Calculated properties

r²SCAN gives CaZnGe2O6 (C2/c) a constant-volume specific heat (Cv, 298 K) of 0.534 J/(g K). r²SCAN gives LaNb(PO4)2(SO4) (Cc) a constant-volume specific heat (Cv, 298 K) of 0.536 J/(g K). r²SCAN+rVV10 gives stannite-type Cu2ZnSiTe4 a constant-volume specific heat (Cv, 298 K) of 0.258 J/(g K). r²SCAN+rVV10 gives Na3Tl3GeI8 (R-3m) a constant-volume specific heat (Cv, 298 K) of 0.209 J/(g K). r²SCAN predicts that SrMgP2O7 (P2_1/c) has a constant-volume specific heat (Cv, 298 K) of 0.628 J/(g K). r²SCAN gives La2Al2GeS8 (Cmc2_1) a constant-volume specific heat (Cv, 298 K) of 0.432 J/(g K). r²SCAN gives SrAs2O6 (P-31m) a constant-volume specific heat (Cv, 298 K) of 0.470 J/(g K). r²SCAN predicts that In2CrTeO8 (Cmmm) has a constant-volume specific heat (Cv, 298 K) of 0.413 J/(g K).